DFT results

TiC [Fm-3m], migration of the helium interstitial, at rest He takes a site of C and pushes that atom out, at the highest saddle for diffusion in three dimensions, He next to 2 Ti and 2 C
functional: r2SCAN meta-GGA
lower He vibrational frequency ħω normal to the jump path in a rigid host lattice: 109 meV
upper local-mode energy ħω_⊥ of helium transverse to the path (frozen host): 123 meV